DFT results

HSE06 run on monoclinic zirconia, H_i–O_i center, charge 0, spin 1/2, about C1 symmetry, nucleus: Zr with 7 O at 2.04 to 2.30 Å, 2.22 Å from the atom with the most spin (remark: this charge is never the stable one; the isotropic part is numerically unsure by about 3 MHz; the isotropic part lacks core polarization) finished: isotropic hyperfine parameter a for zirconium-91 = 7.77 MHz
HSE06 run on HfZrO4 (Pc), vacancy of O next to a vacancy of Zr, polar orthorhombic phase, Hf and Zr in alternate (001) planes, charge -3, spin 1/2, on the O site with 1 Hf and 2 Zr at a mean 2.11 Å, about C1 symmetry, nucleus: Zr with 6 O at 2.00 to 2.28 Å, with the most spin (remark: the isotropic part is numerically unsure by about 3 MHz; the isotropic part lacks core polarization) finished: isotropic hyperfine parameter a for zirconium-91 = -80.8 MHz